Simulation summary

When the reaction HCOOH* → HCOO* + H* on Ru(10-15) precovered with 1.8 PhEt per nm² (1.69 nm² cell, PhEt: ethylbenzene) is calculated with RPBE//rev-vdW-DF2, the Ea of the reverse step, with the products adsorbed apart as the reference is 2.32 eV.
We ran optB88-vdW//rev-vdW-DF2 on the reaction SiH3Cl* → SiH2Cl* + H* on Si-terminated tetragonal WSi2(112) precovered with 18.5 W per nm² (1.24 nm² cell) (remark: the same calculation in rev-vdW-DF2 missed its lab check on clean surfaces' barriers; an adsorbed state may be short-lived; the surface itself rearranges; the layer rearranges into a higher form than its reference, and a lower one may exist; the layer is metastable; only an estimate, as no saddle converged; a reactant or product has no intact minimum) and found that its Ea of the reverse step, with the products adsorbed apart as the reference is 1.36 eV.
When decomposition of adsorbed Mo(C₆H₆)₂ to adsorbed Mo(C₆H₆) and adsorbed C₆H₆ on Mo(110) with 11.4 preadsorbed O atoms per nm² (surface cell area 1.75 nm²) is calculated with rev-vdW-DF2 (remark: this method missed its lab check on clean surfaces' barriers; the layer rearranges into a higher form than its reference, and a lower one may exist; the layer has a lower arrangement that the search missed; the path may rise further; only an estimate, as no saddle converged), the Ea of the reverse step, with the products adsorbed apart as the reference is 1.59 eV.
We ran RPBE//rev-vdW-DF2 on the reaction HI* → H* + I* on Ir(111) precovered with 7.8 Cl per nm² (1.03 nm² cell) (remark: the layer rearranges into a higher form than its reference, and a lower one may exist; the search may have missed a lower arrangement of the layer) and found that its Ea of the reverse step, with the products adsorbed apart as the reference is 0.96 eV.